{"formula": "initially bare Mo(100), then modified (added S: 7.6 per nm²)", "case": "recoil ejection of Mo from the surface, kick along the outward normal to the Mo atom, which has 9 Mo-Mo and 4 Mo-S bonds to the surface and lies 1.25 Å below the highest atom, 0.79 nm² cell at 0 K, one trajectory after a recoil of 8.432 eV", "xc": "r2SCAN molecular dynamics", "magnetic moment within the Mo's atomic spheres (at 14.14 fs) [μB]": 0.00, "magnetic moment within the Mo's atomic spheres (at 26.44 fs) [μB]": 1.85, "magnetic moment within the Mo's atomic spheres (at 43.42 fs) [μB]": 3.02, "magnetic moment within the Mo's atomic spheres (at 62.4 fs) [μB]": 3.57, "magnetic moment within the Mo's atomic spheres (at 80.4 fs) [μB]": 3.85, "magnetic moment within the Mo's atomic spheres (at 105.36 fs) [μB]": 4.09}